First-principles data

According to mBEEF, BaAlP2O8 [P-3m1] has a density of states within about 0.4 eV of the Fermi level of 0.516 states/eV per atom.
According to HSE06, a neutral Al vacancy (next to 9 Al, 2 La and 1 Rh) in LaRhAl11 [P-1] (26-atom cell) has a density of states within about 0.4 eV of the Fermi level of 0.324 states/eV per atom.
According to HSE06, Sr-site Y in SrPtPd2As [C2/m, No. 12] (1 in 6) has a density of states within about 0.4 eV of the Fermi level of 0.344 states/eV per atom.
According to LDA, Se-site Br in a sheet of Pd2Te2SeS (1 in 4) has a density of states within about 0.4 eV of the Fermi level of 0.483 states/eV per atom.
According to optB88-vdW, CaGeN [P4/nmm, No. 129] has a density of states within about 0.4 eV of the Fermi level of 0.173 states/eV per atom.
At the HISS level, Pd4Ni2Pt3 [Fmm2, No. 42] shows a density of states within about 0.4 eV of the Fermi level of 0.352 states/eV per atom, a spin polarisation near the Fermi level of -34.12 % and a largest spin moment on one atom of 1.482 μB.
At the HISS level, a neutral Ti vacancy (site 2 of 2) in Ti3VC3 [Cmcm, No. 63] (28-atom cell) shows a density of states within about 0.4 eV of the Fermi level of 0.381 states/eV per atom.
According to r²SCAN, a neutral Cu vacancy (next to 2 Ag, 5 Al and 5 Cu) in AgCu2Al5 [Cm, No. 8] (24-atom cell) has a density of states within about 0.4 eV of the Fermi level of 0.287 states/eV per atom.
According to r²SCAN, a neutral Ni-on-Fe antisite (next to 8 Fe) in Fe5Co2Ni [I4/mmm, No. 139] (32-atom cell) has a density of states within about 0.4 eV of the Fermi level of 0.700 states/eV per atom, a spin polarisation near the Fermi level of -60.52 %, a net spin moment of the cell of 72.68 μB and a largest spin moment on one atom of 2.963 μB.
According to r²SCAN, Mg12Zn2InGa3 [P-6, No. 174] has a density of states within about 0.4 eV of the Fermi level of 0.359 states/eV per atom and an energy of mixing from Mg6ZnGa2 and Mg6ZnIn2 in the P-62m structure of 1.451 meV/atom.
According to MS0, a neutral Ca vacancy in CaIn5O8 [F-43m, No. 216] (56-atom cell) has a density of states within about 0.4 eV of the Fermi level of 0.039 states/eV per atom.
At the HISS level, a neutral Sb vacancy in Ti4N2PSb [P-6m2, No. 187] (32-atom cell) shows a density of states within about 0.4 eV of the Fermi level of 0.382 states/eV per atom.